Computed values

According to DFT (r2SCAN), F on As's site in zinc-blende GaAs (space group F-43m) (charge 0, C2v symmetry) has an average distance between the defect F and its 2 neighbouring Ga atoms in a supercell of 64 lattice sites sampled at a single k-point of 2.037 angstrom and a total spin magnetic moment of 0 μ_B.